According to r2SCAN on HSE06 geometries, indium at the tin position next to indium at the tin position in rutile SnO$_{2}$ (charge -1, spin 1/2, about Cs symmetry, nucleus: Sn with 6 O at 2.05 to 2.08 Å, 4.76 Å from the atom with the most spin, mean of 2 alike) (remark: the isotropic part lacks core polarization) has an isotropic ¹¹⁹Sn hyperfine coupling a of 27.8 MHz and an axial ¹¹⁹Sn hyperfine coupling b (A∥ = a + 2b) of -0.64 MHz.